Computed values

Calculations on AlMe3 adsorbed on α-cristobalite SiO2(101) with 4.9 Cl per nm² (non-dissociative adsorption, θ = 0.61 nm⁻²) with RPBE-D3//r2SCAN+rVV10 (remark: not checked against measurements; at best metastable, as a reacted form is lower in r2SCAN+rVV10) yield an adsorption energy relative to ½ Al2Me6 of 0.10 eV.
Calculations on the reaction B-C + NH3 → B-NH2 + H-C of one molecule with one B-C bond in amorphous SiBCN with 8% H (modelled as Si28B24N54C8H10) (at one 1.64 Å bond picked for a low transition state and for a low product, with the attacked B bonded to 1 N and 2 C, and the leaving C to 2 B and 2 Si at angles of 91°, 117° and 121° to the bond, in the product) with r2SCAN+rVV10 (remark: the glass is a bond-switching model) yield a Bader atomic charge Q of the attacked boron centre of 2.10 e, a net Bader charge on the departing C of -2.05 e, a Bader effective charge of the N atom originating from the molecule of -1.63 e and a QTAIM charge of the transferred H atom of 0.03 e.
Calculations on splitting of NH₂NH* into co-products NH₂* and NH* on the (101̄1) face of ruthenium with RPBE//rev-vdW-DF2 yield a forward barrier Ea,fwd, referenced to the adsorbed reactant of 0.51 eV.
Calculations on a periodic (111) heterostructure of alternating B1-phase MgO and BeO layers (repeating sequence of 5 then 1 cation planes, unstressed cell) with HSE06 on r2SCAN+rVV10 geometries (remark: not checked against measurements) yield a ΔE vs. 0.833 rocksalt MgO + 0.167 wurtzite BeO of 147.5 meV per formula unit.
With r²SCAN, we obtain for interstitial H in wurtzite BeO in P63mc (charge +1) a net Bader charge of one oxygen atom located 1.0 Å from the centre of the defect of -1.54 e, a net Bader charge of one beryllium atom located 1.8 Å from the centre of the defect of 1.71 e, a Be Bader charge (mean of 3 atoms, 2.1 Å from defect centre) of 1.72 e, an O Bader charge (mean of 3 atoms, 2.1 Å from defect centre) of -1.72 e, an O Bader charge (mean of 6 atoms, 2.8 Å from defect centre) of -1.72 e and a net Bader charge of one beryllium atom located 2.8 Å from the centre of the defect of 1.72 e.
With r2SCAN-D4//ωB97X-D3(BJ), we obtain for I atom elimination from MoI₂ upon gas-phase electron capture to leave the MoI⁻ anion (remark: not checked against measurements) a minimum energy thermochemically required for the reaction at 0 K of 1.17 eV.
With r2SCAN+rVV10, we obtain for one Xe atom in a-C:H with a hydrogen content of 36 at.% (simulation cell C₉₆H₅₄) (static geometry at the minimum-energy site of one simulation cell, centre 2.33 Å from the closest atom of the guest-free glass, closest contact Xe···H = 2.45 Å) (remark: the glass is a bond-switching model) a highest harmonic vibrational wavenumber of the guest in the rigid glass of 130 1/cm, a 2nd highest harmonic frequency of the guest (host atoms fixed) of 100 1/cm and a 3rd highest harmonic eigenfrequency of the guest with the glass immobilised of 80 1/cm.
With PBEsol, we obtain for chemical (antisite) disorder in PdSi in Pnma, #62 (long-range order parameter S = 0.75, with 1 fully ordered and 0 fully disordered) (remark: a cell changed shape, which a film might not allow) a ρ of 7.57 g/cm³ and a volume dilatation referred to a perfect lattice of as many sites (uncertain by no less than 0.5 percentage points) of 1.5 %.
With B2GP-PLYP-D3(BJ)//ωB97X-D3(BJ), we obtain for gaseous GaH(OMe) (name: hydrido(methoxo)gallium) (remark: not checked against measurements) a vertical ionization energy of 8.06 eV, an ionization energy (adiabatic) of 7.01 eV, an E(neutral) − E(anion) with both at the neutral equilibrium geometry of 0.97 eV, an EA_adiab of 1.43 eV and an E(neutral) − E(anion) at the anion's equilibrium geometry of 1.82 eV.
With PBEsol, we obtain for paired Ru and Al vacancies in Ru₂Al₃ in I4/mmm, #139 (remark: the same calculation in r2SCAN missed its lab check on diffusion in compounds; uses lower magnetic states in which it wasn't relaxed) a defect formation energy (effective), E_f^eff, for the on-stoichiometry crystal at 300 °C of 3.58 eV.
Calculations on perovskite SrTiO₃ containing 1 Sr vacancy and 2 interstitial H per 4 formula units (lowest-energy configuration found, zero stress, space group Cm, pseudocubic axes with a ≤ b ≤ c) with PBEsol (remark: the same calculation in PBEsol on the r2SCAN+rVV10 structure missed its lab check) yield a high-frequency dielectric constant along a of 5.45, an optical dielectric constant along the b axis of 5.84 and a high-frequency dielectric constant along c of 5.00.
Calculations on the intermediate in the aqueous cleavage of the Ge-N bond of Ge(OH)3-NH2 (a cluster model of the oxidised surface of a nitride of Ge) by HF (3 further explicit waters, etchant at 1 mol/L, associative path; at this point: adduct) with B3LYP-D4/C-PCM yield a Ge–N_LG distance (LG: leaving group) of 2.014 Å, an interatomic distance between Ge and F in the new bond of 1.861 Å and an angle between the newly bound group and the leaving group at the reaction center of 180 °.
With transition-state theory on HSE06//r2SCAN+rVV10, we obtain for a single Ge adatom on bare Ge(100), with buckled dimers (p(2×2)) (remark: the same calculation in r2SCAN+rVV10 missed its lab check on barriers; the prefactor is assumed, and may be tenfold off) a surface-diffusion hop rate per path, second-lowest-barrier direction, 25 °C of 5.8e-08 s⁻¹, a surface-diffusion hop rate per path, second-lowest-barrier direction, 100 °C of 0.00077 s⁻¹, a surface-diffusion hop rate per path, second-lowest-barrier direction, 250 °C of 42 s⁻¹ and a surface-diffusion hop rate per path, second-lowest-barrier direction, 400 °C of 19000 s⁻¹.
With r2SCAN+rVV10, we obtain for sphalerite-structure Ga₀.₇₅Sc₀.₂₅N:In (12.5 at.% of cations) (cell and ions relaxed to zero stress, single Ga₃₀Sc₁₂In₆N₄₈ SQS cell) (remark: not checked against measurements) an a-axis lattice parameter of 4.643 Å.
Calculations on the gas-phase oxidative addition IrCl(CO)3 + HCl → IrHCl2(CO)3 with ωB97M-V//ωB97X-D3(BJ) yield a κ_Eckart (highest TS, 100 °C) of 1.4, a κ_Eckart (highest TS, 200 °C) of 1.2, a κ_Eckart (highest TS, 300 °C) of 1.1 and a κ_Eckart (highest TS, 400 °C) of 1.1.
With r2SCAN-D4//PBE0-D3(BJ), we obtain for the gas-phase reaction BiH2(OEt) → BiH2(OH) + C2H4 (remark: not checked against measurements) a ΔH^‡(298 K), single step of 223.1 kJ mol⁻¹.